Crystal  Symmetry  Case  Theory  Remark  Result
trimethyl(pyrrolidino)silane adsorbed on amorphous SiO2 with 2.1 OSiMe3 and 2.1 OH per nm²  -  coverage 0.69 per nm², intact  RPBE-D3//r2SCAN+rVV10  not checked against measurements; one small patch, and a learned potential made the glass; the surface is metastable, as it has a lower form  adsorption energy, defined as E(adsorbate/surface) − E(surface) − E(free adsorbate) -0.69 eV
O transfer from adsorbed O3 to the surface, leaving adsorbed O2, on Ir(111) already bearing 1.2 MeCp ligands per square nanometer  -  1.61 nm² cell  harmonic transition-state theory on RPBE//rev-vdW-DF2  an adsorbed state may be short-lived; it may split as it lands; no saddle, as the path falls straight to the products  log10(k_f/s⁻¹) at 200 °C 11.5; log10(k_f/s⁻¹) at 300 °C 11.6; log10(k_f/s⁻¹) at 400 °C 11.6
Si(100)-(2×1) with one F on each dimer atom and adsorbed SF6  -  coverage 0.85 per nm², intact  ωB97M-V//r2SCAN+rVV10  not checked against measurements; at best metastable, as a reacted form is lower in r2SCAN+rVV10  adsorption energy, defined as E(adsorbate/surface) − E(surface) − E(free adsorbate) -0.28 eV
a-InGaZnO4 at a low density of 5.53 g/cm³  -  O atom (bonded to 2 Ga and 1 Zn; 2.72 Å from the defect) at interstitial H (charge +1; as a hydroxyl; nearest metals Zn at 2.5 Å, Ga at 2.7 Å, In at 2.8 Å, Zn at 2.9 Å and Zn at 3.0 Å)  r2SCAN meta-GGA  such values missed their lab check; a learned potential made the glass  ¹⁷O C_Q 5.55 MHz; quadrupolar asymmetry parameter η_Q 0.25
the gas-phase protolysis In(CH3)3 + HCOOH → In(HCOO)(CH3)2 + CH4  -  -  transition-state theory with Eckart tunneling on ωB97M-V//ωB97X-D3(BJ)  this method missed its lab check on rates; overstated, as the saddle lies below the reactants  log10 k_HPL at 100 °C (k in cm³/molecule/s) -11.8; log10 k_HPL at 200 °C (k in cm³/molecule/s) -12.4; log10 k_HPL at 300 °C (k in cm³/molecule/s) -12.8; log10 k_HPL at 400 °C (k in cm³/molecule/s) -13.0
dissociation of adsorbed CH2CHCH into adsorbed CHCHCH and H on the Al/Co-terminated CoAl(110) surface  -  -  rev-vdW-DF2  -  d_TS(C-H), breaking bond 1.64 angstrom; ν‡ (magnitude of the imaginary frequency, fixed slab) 740 cm^-1; net atomic Bader charges summed over the adsorbate in the transition state -1.55 e; ΔE_ZPE‡ for the forward reaction -0.13 eV
the gas-phase dissociation HfCl3(OiPr)⁺ → HfCl3⁺ + OiPr  -  -  ωB97M-V//ωB97X-D3(BJ)  not checked against measurements  D(0 K) 3.12 eV
CH3CH(CH3)CH3 adsorbed on Ru(10-11)  -  -  detailed balance with unit sticking on r2SCAN+rVV10//rev-vdW-DF2  the same calculation in rev-vdW-DF2 missed its lab check on binding energies  base-10 logarithm of the desorption rate constant in s⁻¹ at 200 °C 7.9; base-10 logarithm of the desorption rate constant in s⁻¹ at 300 °C 9.1; base-10 logarithm of the desorption rate constant in s⁻¹ at 400 °C 10.0
clean α-Al2O3(0001) surface  -  Zr atom (in C6H18N3Zr; bonded to 3 N, and to 3 O of the surface) of reacted ZrCp(NMe2)3 (split into C6H18N3Zr (on Al and O) and C5H5 (on Al)), coverage 0.73 per nm²  r2SCAN on r2SCAN+rVV10 geometries  other products may be lower; less sure, as electrons probably drifted into a level that the hole pulls down  Q_Bader of Zr (final state, incl. core-hole charge) 2.41 e; gain in QTAIM electron population of the adsorbate due to the core hole (exaggerates the charge transfer) 0.34
transition-state structure for vapor-phase formation of Si(OH)(CH3)3 and Si(OCH3)(OSiH3)3 from Si(CH3)3(OCH3) and Si(OH)(OSiH3)3  -  singlet path; second reactant: a molecular model of a lone silanol; surface modeled: silica  ωB97X-D3(BJ)  -  Si-O distance (shorter breaking bond) 1.73 Å; Si-O Mayer bond order (shorter breaking bond) 0.85; Si-O distance (longer breaking bond) 1.91 Å; Si-O Mayer bond order (longer breaking bond) 0.57; Si-O distance (shorter forming bond) 1.85 Å; Si-O Mayer bond order (shorter forming bond) 0.66
OH-terminated amorphous HfO2 (6.7 OH nm⁻²)  -  reaction O-H* + MoOF4 → O-MoF4(OH)*, 1.19 nm² cell  rev-vdW-DF2//r2SCAN+rVV10  r2SCAN+rVV10 missed its lab check on barriers; a higher saddle may lie on the way; includes a rearrangement of the surface; one patch of a glass that a learned potential made; other bonds change too; the adsorbed molecule has a nearly broken bond; the saddle may be that of another motion  E_a from the adsorbed state 1.38 eV
Cu  Fm-3m  randomly placed interstitial C atoms, 12.0 per 100 lattice sites  GGA-PBEsol  -  typical C–C nearest-neighbor distance 2.87 angstrom; typical distance d(C–Cu) to the closest Cu atom 1.89 angstrom; typical Cu–Cu nearest-neighbor distance 2.49 angstrom
clean (111) surface of rhodium  -  Zn atom (in C2H5Zn; bonded to C, and to 3 Rh of the surface) of reacted ZnEt2 (split into C2H5Zn (on Rh) and C2H5 (on Rh)), coverage 1.01 per nm²  r2SCAN+rVV10  other products may be lower  d_Zn-C 1.96 angstrom; minimum Zn–Rh bond distance to the substrate 2.56 angstrom; maximum Zn–Rh bond distance to the substrate 2.59 angstrom; height along the surface normal, measured from the adsorbate-free slab's topmost heavy atom 2.1 angstrom
the gas-phase reaction Al(CH3CH(CH3)O)(CH3)2 + cyclo[OSiH2OSiH2] → Al(OSiH2OSiH2CH3)(CH3CH(CH3)O)(CH3)  -  second reactant: a molecular model of a siloxane ring of two Si; surface modeled: silica  transition-state theory with Eckart tunneling on ωB97M-V//ωB97X-D3(BJ)  not checked against measurements; overstated, as the saddle lies below the reactants  log10 per-collision reaction probability (HPL, 100 °C) -0.7; log10 per-collision reaction probability (HPL, 200 °C) -1.9; log10 per-collision reaction probability (HPL, 300 °C) -2.8; log10 per-collision reaction probability (HPL, 400 °C) -3.4
the reaction MoCl4* + Al* → MoCl3* + AlCl* on Mo(110)  -  -  rev-vdW-DF2  this method puts whole depositions too far uphill  energy of reaction with all species adsorbed separately 0.58 eV
conversion of adsorbed NH3 and adsorbed oxygen into adsorbed NH2 and adsorbed OH on Al/Ir-terminated IrAl(110)  -  -  r2SCAN+rVV10//rev-vdW-DF2  the same calculation in rev-vdW-DF2 missed its lab check; the saddle has no imaginary mode on a rigid slab  activation energy relative to the separately adsorbed reactants 0.96 eV